Calculations on La2Au3Sn6 [I4mm] with r2SCAN meta-GGA yield a ρλ along the worst axis of 40.1 ×10⁻¹⁶ Ω m².

Calculations on NbCo2B4 [Immm] with r2SCAN meta-GGA yield a ρλ along the worst axis of 20.3 ×10⁻¹⁶ Ω m².

Calculations on TiTa3Mn8 [P3m1] with r2SCAN meta-GGA yield a ρλ along the worst axis of 35.7 ×10⁻¹⁶ Ω m².

With r2SCAN meta-GGA, we obtain for Nd3B2N4 [Immm] a ρλ along the worst axis of 73.8 ×10⁻¹⁶ Ω m².

With r²SCAN+rVV10, we obtain for La2Ir [P-3m1] a ρλ along the worst axis of 19.4 ×10⁻¹⁶ Ω m².

Calculations on Nb7Au [P4/mmm] with r2SCAN meta-GGA yield a ρλ along the worst axis of 9.77 ×10⁻¹⁶ Ω m².

Calculations on Ta3WMn2 [P4/mmm] with r2SCAN meta-GGA yield a ρλ along the worst axis of 14.5 ×10⁻¹⁶ Ω m².

With r2SCAN meta-GGA, we obtain for Ti4CuZn [P4/mmm] a ρλ along the worst axis of 22.9 ×10⁻¹⁶ Ω m².

With r2SCAN meta-GGA, we obtain for CaAlSi2 [P-3m1] a ρλ along the worst axis of 92.1 ×10⁻¹⁶ Ω m².

With r2SCAN meta-GGA, we obtain for Sc3Co2Ge4 [C2/m] a ρλ along the worst axis of 39.8 ×10⁻¹⁶ Ω m².

With r2SCAN meta-GGA, we obtain for Mg2Pd3Sn [R-3m] a ρλ along the worst axis of 38.2 ×10⁻¹⁶ Ω m².

Calculations on Mn2PuSe4 [Cmcm] with r2SCAN meta-GGA yield a ρλ along the worst axis of 59.0 ×10⁻¹⁶ Ω m² and a transport spin polarization Pt of 100 %.

Calculations on Y2RuZn2 [Immm] with r2SCAN meta-GGA yield a ρλ along the worst axis of 20.5 ×10⁻¹⁶ Ω m².

With r2SCAN meta-GGA, we obtain for Y2ScZr3N6 [C2/m] a ρλ along the worst axis of 12.9 ×10⁻¹⁶ Ω m².

Calculations on Mg3Ru2Ga3 [P-62m] with r2SCAN meta-GGA yield a ρλ along the worst axis of 15.8 ×10⁻¹⁶ Ω m².

With r2SCAN meta-GGA, we obtain for TbMn2 [Cmcm] a ρλ along the worst axis of 31.3 ×10⁻¹⁶ Ω m² and a transport spin polarization Pt of 30 %.

Calculations on MgZr2Pt9 [P4/mmm] with r2SCAN meta-GGA yield a ρλ along the worst axis of 19.6 ×10⁻¹⁶ Ω m².

Calculations on YScZn3 [C2/m] with r2SCAN meta-GGA yield a ρλ along the worst axis of 47.2 ×10⁻¹⁶ Ω m².

Calculations on SrAgSn [Imm2] with r2SCAN meta-GGA yield a ρλ along the worst axis of 60.0 ×10⁻¹⁶ Ω m².

With r2SCAN meta-GGA, we obtain for Ca3La2Ag9 [C222] a ρλ along the worst axis of 24.0 ×10⁻¹⁶ Ω m².

With r2SCAN meta-GGA, we obtain for PtAu2Zn3 [P4/mmm] a ρλ along the worst axis of 10.7 ×10⁻¹⁶ Ω m².

With r2SCAN meta-GGA, we obtain for Pd4Cu3As2 [P-3m1] a ρλ along the worst axis of 29.9 ×10⁻¹⁶ Ω m².

Calculations on SrPtSn [P-62m] with r2SCAN meta-GGA yield a ρλ along the worst axis of 25.5 ×10⁻¹⁶ Ω m².

With r2SCAN meta-GGA, we obtain for Ni14RhCu [Amm2] a ρλ along the worst axis of 10.2 ×10⁻¹⁶ Ω m² and a transport spin polarization Pt of 56 %.

With r2SCAN meta-GGA, we obtain for MgNi2Ge [Cmcm] a ρλ along the worst axis of 25.4 ×10⁻¹⁶ Ω m².

Calculations on CaMgAu2 [R-3m] with r2SCAN meta-GGA yield a ρλ along the worst axis of 18.2 ×10⁻¹⁶ Ω m².

Calculations on Cr4Mn2Al3C3 [C2/c] with r2SCAN meta-GGA yield a ρλ along the worst axis of 147 ×10⁻¹⁶ Ω m².

Calculations on ZrAlSb2 [Amm2] with r2SCAN meta-GGA yield a ρλ along the worst axis of 98.9 ×10⁻¹⁶ Ω m².

Calculations on Sc5GeSe5 [C2/m] with r2SCAN meta-GGA yield a ρλ along the worst axis of 40.4 ×10⁻¹⁶ Ω m².

With r2SCAN meta-GGA, we obtain for V2N [Pbcn] a ρλ along the worst axis of 15.8 ×10⁻¹⁶ Ω m².

With r2SCAN meta-GGA, we obtain for V2Ru [I4/mmm] a ρλ along the worst axis of 9.47 ×10⁻¹⁶ Ω m².

Calculations on Cu2NiInS4 [I-42m] with r2SCAN meta-GGA yield a ρλ along the worst axis of 99.7 ×10⁻¹⁶ Ω m².